Computed values

bare Ru(0001), reaction [C4H9S]* + Hf(MeCp)2Me(OMe) → Me* + [C4H9S]Hf(MeCp)2(OMe) (Hf(MeCp)2Me(OMe) = methoxo(methyl)bis(methylcyclopentadienyl)hafnium) at a full inhibitor layer of butanethiol (bound by BuSH → C4H9S* + ½ H2; 5.7 per nm²), less one molecule per cell,, 1.57 nm² cell, gas at 10 Pa
functional: transition-state theory on optB88-vdW//r2SCAN+rVV10
remark: not checked against measurements; from a constrained structure, not a true saddle; the final products' energy is unknown; with estimated vibrations
log10(net TOF / s⁻¹) at 150 °C, without competing reactions: -38.9
log10(net TOF / s⁻¹) at 250 °C, without competing reactions: -32.3
log10(net TOF / s⁻¹) at 350 °C, without competing reactions: -27.8

amorphous Al<sub>2</sub>O<sub>3</sub> surface with an OH density of 7.2 nm⁻², reaction [C4H12NSi]* + Mo(MeCp)(CO)2(NO) → [C4H12NSi]Mo(MeCp)(CO)(NO)* + CO (Mo(MeCp)(CO)2(NO) = dicarbonyl(methylcyclopentadienyl)(nitrosyl)molybdenum) at a full inhibitor layer of bis(dimethylamino)dimethylsilane (bound by SiMe2(NMe2)2 + H* → SiC4H12N* + C2H7N; 1.8 per nm²), 10 Pa gas pressure, 1.11 nm² cell
functional: transition-state theory on optB88-vdW//r2SCAN+rVV10
remark: not checked against measurements; an unconfirmed saddle; one patch of a glass that a learned potential made; the slab has a lower form; with estimated vibrations
log10(net TOF / s⁻¹) at 150 °C, without competing reactions: -17.0
log10(net TOF / s⁻¹) at 250 °C, without competing reactions: -14.3
log10(net TOF / s⁻¹) at 350 °C, without competing reactions: -12.4